DFT results

* S substituted for Si at the (211) twin boundary of C11b-type MoSi<sub>2</sub>, on a Si site at a distance of 2.5 Å from the grain boundary plane, 1 solute atom per 0.85 nm² of boundary: r2SCAN (remark: not checked against measurements) E<sub>seg</sub> vs. substitutional solute in bulk MoSi<sub>2</sub> (E<sub>seg</sub> < 0: segregation favored) -0.37 eV